Calculated properties

| formula | symmetry | case | functional | conduction band minimum below the vacuum level [eV] | expt. |
|---|---|---|---|---|---|
| AlN | F-43m | (110) surface, 6.2 Å film | DFT-PBEsol | 3.31 | AlN (phase not stated): electron affinity = 1.9 eV (clean surface, approximate) |